Computed values

1. CoMnS3 [P21/m]: r2SCAN meta-GGA (remark: doubtful) lowest optical phonon at the zone centre (negative if imaginary) 74.32 cm⁻¹
2. AuPtScMg [F-43m]: GGA-PBEsol lowest optical phonon at the zone centre (negative if imaginary) 69.49 cm⁻¹
3. Ga2MoTi3 [Cmmm]: PET-OMAD-S (machine-learned potential) lowest optical phonon at the zone centre (negative if imaginary) 89.54 cm⁻¹
4. ScRhSi3 [Cmmm]: GGA-PBEsol lowest optical phonon at the zone centre (negative if imaginary) 77.55 cm⁻¹
5. Ni4PdSc5 [P4/mmm]: SevenNet-0 (machine-learned potential) lowest optical phonon at the zone centre (negative if imaginary) 36.74 cm⁻¹
6. IrScO4 [P21/c]: GGA-PBEsol lowest optical phonon at the zone centre (negative if imaginary) 88.48 cm⁻¹
7. La2WMoC3 [Cm]: GGA-PBEsol lowest optical phonon at the zone centre (negative if imaginary) 107.5 cm⁻¹
8. CaY2O2 [I4/mmm]: GGA-PBEsol lowest optical phonon at the zone centre (negative if imaginary) 64.93 cm⁻¹
9. Zn9Zr2Y [R-3m]: MACE-MPA-0 (machine-learned potential) lowest optical phonon at the zone centre (negative if imaginary) 73.83 cm⁻¹
10. AlVO4 [C2/m]: PET-MAD-S 1.6 (machine-learned potential) lowest optical phonon at the zone centre (negative if imaginary) 135.7 cm⁻¹
11. NiPtFe [C2]: SevenNet-0 (machine-learned potential) lowest optical phonon at the zone centre (negative if imaginary) 48.28 cm⁻¹
12. CrCo5Al4 [P4/mmm]: PET-OMat-S (machine-learned potential) lowest optical phonon at the zone centre (negative if imaginary) 101.2 cm⁻¹
13. GaZnHf4 [P4/mcc]: PET-OMat-S (machine-learned potential) lowest optical phonon at the zone centre (negative if imaginary) 66.72 cm⁻¹
14. Sn2RhZnSr [P4/nmm]: MACE-MPA-0 (machine-learned potential) lowest optical phonon at the zone centre (negative if imaginary) 32.42 cm⁻¹
15. MoMg3N3 [Cmcm]: PET-OMAD-S (machine-learned potential) lowest optical phonon at the zone centre (negative if imaginary) 140.1 cm⁻¹
16. ordered ZnSe0.4Te0.6 [Imm2]: GGA-PBEsol lowest optical phonon at the zone centre (negative if imaginary) 44.14 cm⁻¹
17. Cr2V3 [I4/mmm]: SevenNet-0 (machine-learned potential) lowest optical phonon at the zone centre (negative if imaginary) -43.48 cm⁻¹
18. SnRh4Sc5 [P4/mmm]: PET-OMAD-S (machine-learned potential) lowest optical phonon at the zone centre (negative if imaginary) 46.33 cm⁻¹
19. Mo4W2TaTi2 [C2/m]: MACE-MPA-0 (machine-learned potential) lowest optical phonon at the zone centre (negative if imaginary) 125.0 cm⁻¹
20. AlCu2Ni [R3m]: PET-OMat-S (machine-learned potential) lowest optical phonon at the zone centre (negative if imaginary) 90.64 cm⁻¹
21. Al6Cu2CoRu [P3m1]: GGA-PBEsol lowest optical phonon at the zone centre (negative if imaginary) 97.65 cm⁻¹
22. Ti4CoCu3 [I4mm]: EAM (force field) lowest optical phonon at the zone centre (negative if imaginary) 76.65 cm⁻¹
23. TiTa6Nb2 [P-3m1]: GGA-PBEsol lowest optical phonon at the zone centre (negative if imaginary) 51.96 cm⁻¹
24. IrRhNi2Al4 [P4/mmm]: PET-OMat-S (machine-learned potential) lowest optical phonon at the zone centre (negative if imaginary) 81.17 cm⁻¹